Calculated properties

We ran r2SCAN on B replacing Si in β-Si<sub>3</sub>N<sub>4</sub> (charge -1, Cs symmetry, local vibrational mode: the 3rd highest of 3, mostly of atoms other than the defect's B, in a phonon gap) (remark: its lab check passed, but had no case like this; may lie within the host's longitudinal optical band) and found that its harmonic wavenumber is 775 cm-1.
When the reaction ZrO(OH)<sub>2</sub>(g) + e⁻ → ZrO(OH)⁻(g) + OH(g) is calculated with CCSD(T)//ωB97X-D3(BJ) (remark: not checked against measurements), the thermochemical threshold energy at 0 K is 3.82 eV.
When C on As's site in alpha-As2Te3 (C2/m) (on the 4i site with 3 Te neighbours at a mean 2.67 Å) is calculated with G0W0@r2SCAN + r2SCAN+rVV10 relaxation energies (remark: a lower state may be missing; spin-orbit coupling matters here, and is left out; a charge may not be stable; not converged with the cell's size; not checked against measurements), the transition level above valence band (0/-1) is 0.67 eV.
We ran PBEsol on HSE06 geometries on C on O's site next to Mg on Si's site in α-quartz SiO2 (P3221) (charge -1, spin 1/2, about C1 symmetry, nucleus: O with 1 C at 1.40 Å and 1 Si at 1.60 Å, 1.4 Å from the atom with the most spin) and found that its isotropic ¹⁷O hyperfine coupling a is -4.45 MHz, its axial ¹⁷O hyperfine coupling b (A∥ = a + 2b) is -17.9 MHz, its quadrupole coupling eQVzz/h of ¹⁷O is -9.09 MHz and its net spin on the atom (in its Voronoi cell) is 0.107 electrons.
When the reaction Hf(NMe2)4 → Hf(NMe2)3* + NMe2* (Hf(NMe2)4 = tetrakis(dimethylamido)hafnium) at a full inhibitor layer of aniline (bound by aniline → C6H6N* + ½ H2; 2.0 per nm²), less one molecule per cell, on bare Co(0001) (1.47 nm² cell) is calculated with optB88-vdW//r2SCAN+rVV10 (remark: not checked against measurements), the reaction energy (from the separated reactants to the adsorbed products) is -1.84 eV.
When Al(Me-amd)I2 on CoAl(110), mixed Al/Co termination (Me-amd: N,N'-dimethylacetamidinate) is calculated with rev-vdW-DF2 (remark: this method missed its lab check; an adsorbate has partly split), the adsorption energy (negative if bound) is -3.51 eV and the formation energy (against Al(s), CH4(g), NH3(g), HI(g) and H2(g)) is -2.32 eV.
We ran r2SCAN+rVV10 on the reaction Ga-O + H2 → Ga-H + H-O of one molecule with one Ga-O bond in InGaZnO<sub>4</sub> in non-crystalline form (at one 2.01 Å bond picked as typical, with the attacked Ga bonded to 5 O, and the leaving O to 2 Ga and 2 Zn at angles of 89°, 106° and 126° to the bond) (remark: not checked against measurements; a learned potential made the glass; other bonds change too; the search is unsure in glasses with a metal) and found that its energy of the molecule beside the bond before it reacts (relative to the free gas and the empty glass) is 1.80 eV.
We ran PBE0-D3(BJ) on gaseous VCl3(OtBu) and found that its shortest V-Cl distance (centre to ligand) is 2.144 Å, its longest V-Cl distance (centre to ligand) is 2.160 Å, its V-O distance (centre to ligand) is 1.694 Å, its intrinsic atomic orbital charge on the central V is 1.26 e and its Bader charge on the central V is 1.97 e.
We ran PBEsol on W migration by the vacancy mechanism in Ta (Im-3m) (path: the lowest for long-range travel, on Ta's site, paired with a vacancy of Ta) (remark: this method missed its lab check) and found that its lowest principal value of the saddle's elastic dipole less the ground state's orientation average (positive if it expands the crystal) is -0.7 eV, its middle principal value of the saddle's elastic dipole less the ground state's orientation average (positive if it expands the crystal) is 1.7 eV and its highest principal value of the saddle's elastic dipole less the ground state's orientation average (positive if it expands the crystal) is 1.7 eV.
We ran ωB97M-V//ωB97X-D3(BJ) on the gas-phase dissociative electron attachment e⁻ + NiCpF → NiCp + F⁻ (remark: not checked against measurements) and found that its thermochemical threshold energy at 0 K is 1.78 eV.
When La_i in a-SiOCN:H (11% H) (charge +1, Fermi level at mid-gap, mean over cells' lowest sites) is calculated with r2SCAN (remark: not checked against measurements; the glass is a bond-switching model), the solution energy (against bulk La) is -2.35 eV and the solution energy (against a free La atom) is -6.27 eV.
We ran r2SCAN-D4//ωB97X-D3(BJ) on dissociative ionization of gaseous SnCl<sub>4</sub>(OH<sub>2</sub>) into SnCl<sub>3</sub>(OH<sub>2</sub>) + Cl⁺ + 2 e⁻ by electron impact (remark: not checked against measurements) and found that its thermochemical threshold energy at 0 K is 16.41 eV.